rev-vdW-DF2//r2SCAN+rVV10 predicts that a neutral S atom on C's site in clean diamond (001) 2x1 (1.01 nm² cell) (remark: r2SCAN+rVV10 missed its lab check; a carrier lies partly on the slab's underside; a structure isn't fully relaxed; its electronic state is in doubt; the reference's carrier lies at the surface, so it depends on that one's depth) has an E_seg(9→2), negative = favourable of -5.49 eV. r2SCAN+rVV10 predicts that a free-standing (0001) film of 6 cation layers cut from wurtzite (P63mc) GaN (2×2 cell, with 3 × (OH⁻ added on the positive face and H⁺ added on the negative face) per 35 Å² cell) (remark: not checked against measurements) has a percentage change from bulk in the separation of cation layers 1 and 2 (labelled from the positively polarised face) of 8.4 %, a percentage change from bulk in the separation of cation layers 2 and 3 (labelled from the positively polarised face) of -0.3 % and a percentage change from bulk in the separation of cation layers 3 and 4 (labelled from the positively polarised face) of 0.0 %. G0W0@ωB97X-D3(BJ)//ωB97X-D3(BJ) predicts that gaseous MeCp (name: methylcyclopentadienyl radical) (remark: not checked against measurements) has an ionization energy of occupied level 1, counted from the highest, degenerate levels grouped of 8.3 eV, an ionization energy of occupied level 2, counted from the highest, degenerate levels grouped of 8.4 eV, an ionization energy of occupied level 3, counted from the highest, degenerate levels grouped of 11.8 eV, an ionization energy of occupied level 4, counted from the highest, degenerate levels grouped of 12.5 eV, an ionization energy of occupied level 5, counted from the highest, degenerate levels grouped of 12.7 eV and an ionization energy of occupied level 6, counted from the highest, degenerate levels grouped of 12.9 eV. r2SCAN gives an O atom (bonded to 1 In and 2 Ga; 2.38 Å from the defect) at interstitial H (charge +1; as a hydroxyl; nearest metals Ga at 2.3 Å, Ga at 2.4 Å, In at 2.8 Å, Ga at 3.0 Å and Ga at 3.0 Å) in amorphous ternary oxide containing indium and gallium in a mole ratio of 1 to 2 (remark: not checked against measurements; a learned potential made the glass; without the cell's charged background, about 0.2 eV higher per unit of positive charge; with the core hole its sign may differ) an initial-state ΔBE(O 1s) vs. the O mean in the defect-free film of -0.09 eV and an O 1s BE shift (initial state only, same atom, defective minus pristine) of 0.16 eV. r2SCAN predicts that an O atom (bonded to 2 In and 1 Zn; 3.41 Å from the defect) at an O vacancy with one H 2.7 Å away (charge -1; as H on metal; the missing O was bonded to 3 In and 1 Zn; the metals nearest to the vacant site are In at 1.5 Å, In at 2.1 Å, Zn at 2.2 Å, In at 2.4 Å and In at 3.7 Å) in amorphous In-Zn oxide (In:Zn = 2:1) (remark: not checked against measurements; a learned potential made the glass; it may ionize in a larger cell; metals trap two of the electrons, and in HSE06 such forms are almost never as stable as charge +1; without the cell's charged background, about 0.2 eV higher per unit of positive charge; with the core hole its sign may differ) has an initial-state ΔBE(O 1s) vs. the O mean in the defect-free film of -0.34 eV and an O 1s BE shift (initial state only, same atom, defective minus pristine) of -0.06 eV. G0W0@ωB97X-D3(BJ)//ωB97X-D3(BJ) gives gaseous PH2(SiMe3) (name: (trimethylsilyl)phosphine) an ionization energy of occupied level 1, counted from the highest, degenerate levels grouped of 9.3 eV, an ionization energy of occupied level 2, counted from the highest, degenerate levels grouped of 10.8 eV, an ionization energy of occupied level 3, counted from the highest, degenerate levels grouped of 11.1 eV, an ionization energy of occupied level 4, counted from the highest, degenerate levels grouped of 11.5 eV, an ionization energy of occupied level 5, counted from the highest, degenerate levels grouped of 13.2 eV and an ionization energy of occupied level 6, counted from the highest, degenerate levels grouped of 13.7 eV. HSE06 on r2SCAN geometries gives an In atom (neighbours O at 2.11, 2.17, 2.17, 2.18 and 2.21 Å; nearest metal Ga at 3.11 Å; 2.64 Å from the defect) at an O vacancy with one H 3.4 Å away (charge 0; as H on metal; the missing O was bonded to 3 In and 1 Zn; the metals nearest to the vacant site are Ga at 1.7 Å, In at 1.8 Å, In at 2.3 Å, Zn at 2.9 Å and In at 3.6 Å) in amorphous In-Ga-Zn-O (In:Ga:Zn = 2:1:1) (remark: not checked against measurements; a learned potential made the glass; this method's Ga and In couplings were 30 to 70% too small in two measured radicals; the isotropic part lacks core polarization; this form is never the stable one in HSE06) an a_iso(¹¹⁵In) of 125 MHz, a ¹¹⁵In A-tensor principal value (smallest by absolute value) of 121 MHz, a principal value of A(¹¹⁵In) with the second-largest magnitude of 121 MHz and a largest-magnitude eigenvalue of the In-115 hyperfine matrix of 133 MHz. HSE06 on r2SCAN geometries gives an In atom (bonded to 5 O at 2.05 to 2.36 Å) in amorphous In-Ga-Zn-O (In:Ga:Zn = 2:1:2) (defect-free, quenched sample 5) (remark: such values missed their lab check, which had only other elements; a learned potential made the glass) a ¹¹⁵In C_Q of 213 MHz. HSE06 on r2SCAN geometries predicts that an O atom (bonded to 2 In, 1 Ga and 1 Zn; 3.24 Å from the defect) at an O vacancy holding one H (charge -1; as H on metal; the missing O was bonded to 2 Ga and 1 Zn; nearest metals Ga at 1.4 Å, Zn at 1.9 Å, Ga at 2.3 Å, Ga at 3.0 Å and Zn at 3.4 Å) in a-InGaZnO4 (remark: such values missed their lab check; a learned potential made the glass; it may ionize in a larger cell; metals trap two of the electrons, and in HSE06 such forms are almost never as stable as charge +1) has a C_Q(¹⁷O) of 2.02 MHz. r2SCAN on r2SCAN+rVV10 geometries gives an N atom (bonded to 3 F, and to Co of the surface) of intact adsorbed NF3 on clean Co(0001) surface (coverage 1.19 per nm²) (remark: at best metastable, as a reacted form is lower) an initial-state Bader charge of N (no core hole) of 0.73 e, a Q_Bader of N (final state, incl. core-hole charge) of 0.27 e, a local spin magnetic moment on N in the ground state of 0.00 μB, a spin magnetic moment localised on the nitrogen site with the core-level vacancy present of -0.45 μB and an adsorbate Bader electron gain in the core-hole state (overstates charge transfer) of 1.13. rev-vdW-DF2 predicts that the transition state for diffusion of N into the Sc-terminated ScSi(010) surface (axes c < a < b, the most weakly bound atom of an adsorbed layer of 10.3 N atoms/nm² (6 per cell), with the others left on the surface, between its most stable site on the surface and that up to 2.15 Å deep) has a greatest distance moved by a host atom under the combined influence of the cell's N atoms of 1.74 Å and a total strain energy of the substrate in the simulation cell, arising from all its N atoms of 4.47 eV. PBEsol gives P42/nmc tetragonal Hf0.5Zr0.5O2 containing 12.5% aluminum and 6.25% molybdenum on the metal sites (stress-free, one quasi-random Hf13Zr13Al4Mo2O64 cell) (remark: the same calculation in r2SCAN+rVV10 missed its lab check; the tetragonal cell is distorted, and is tetragonal only on average) a ⟨ε^S⟩, static relative permittivity of 31.2, a smallest principal value of ε_r^S (static) of 19.8, an ε_2^S (static, ε_1^S ≤ ε_2^S ≤ ε_3^S, principal values) of 32.5 and a largest principal static relative permittivity ε^S of 41.2. r2SCAN gives an O atom (bonded to 2 In and 2 Zn; 3.16 Å from the defect) at interstitial H (charge -1; as H on metal; nearest metals Zn at 1.6 Å, In at 1.9 Å, In at 3.1 Å, In at 3.3 Å and Zn at 3.5 Å) in amorphous In-Ga-Zn-O (In:Ga:Zn = 2:1:3) (remark: such values missed their lab check; a learned potential made the glass; usually not the lowest form at this charge) a C_Q(¹⁷O) of 3.02 MHz and an asymmetry parameter η of the electric field gradient tensor of 0.46. transition-state theory on rev-vdW-DF2//r2SCAN+rVV10 predicts that the reaction SiHCl* → SiCl* + H* (decomposition of an adsorbed fragment; the group's H moves to a surface Ge atom that is bonded to its site) bridging neighbouring atoms of two dimers in one row (Ge and Ge) on otherwise clean Si(001)-2×1, with its top layer of Ge (2.36 nm² cell) (remark: r2SCAN+rVV10 missed its lab check on barriers; the reference surface relaxed to a lower form) has a log10[k(400 °C)/s⁻¹] of 7.0, a log10[k(600 °C)/s⁻¹] of 8.5, a log10[k(800 °C)/s⁻¹] of 9.4 and a log10[k(1000 °C)/s⁻¹] of 10.1. r2SCAN+rVV10 predicts that a surface O atom (bonded to H and Si, and to Ni of the adsorbate; 0.3 Å below the adsorbate-free surface's top heavy atom) beside the adsorbed product of the step O-Ni(C5H5)* + H2S → O-Ni(SH)* + CpH (earlier: NiCp2 binds at O-H and loses Cp as CpH) on α-cristobalite SiO2(101) with 4.9 Q³ silanols/nm² (coverage 0.61 per nm²) (remark: the product may have lower forms) has a length of the O–H bond of 0.97 Å, a length of the O–Si bond of 1.68 Å and a length of the O-Ni bond to the adsorbed species of 2.09 Å. HSE06 ΔSCF gives an O atom (bonded to 3 Si at 1.83 to 1.85 Å; 4.0 Å from the defect's centre; 1.3 Å into the 4H-SiC from the interface) at interstitial C (charge +2; 1.6 Å into the amorphous SiO2 from the interface) in a stack of SiO2 on (1-100) 4H-SiC (remark: atoms' shifts narrowly missed their lab check; one small model of the interface; includes a wider rearrangement of the stack; atoms move off their sites) a change in the same atom's O 1s binding energy on introducing the defect of 2.52 eV.